Calculated properties

When SnTe$_{2}$S$_{6}$ (C2/m) is calculated with r2SCAN+rVV10, the mean Bader charge (Sn) is 1.67 e, the mean Bader charge (Te) is 1.25 e and the mean Bader charge (S) is -0.70 e.

We ran r2SCAN on Zr$_{2}$TiRh$_{2}$In$_{3}$ (Amm2) and found that its mean Bader charge (Zr) is 1.50 e, its mean Bader charge (Ti) is 1.38 e, its mean Bader charge (Rh) is -1.60 e and its mean Bader charge (In) is -0.40 e.